Crystal, Case, Functional, Remark, Peak cross-section of the O K-edge absorption (1st of 2 peaks) [Mb], Peak cross-section of the O K-edge absorption (2nd of 2 peaks) [Mb]
InGaZnO4 (amorphous), "O atom (of a hydroxyl; neighbours Ga at 1.86 Å (which has 5 O), In at 2.17 Å (6 O); H at 1.035 Å; 1.03 Å from the defect) at interstitial H (charge +1; as a hydroxyl; nearest metals Ga at 2.3 Å, Zn at 2.6 Å, In at 2.8 Å, In at 2.9 Å and In at 3.0 Å), broadening = 1 eV, energy calibrated to expt. ZnO peak", LAK with a full core hole on r2SCAN geometries, not checked against measurements; a learned potential made the glass; includes a lasting rearrangement of the glass, 0.73, 1.42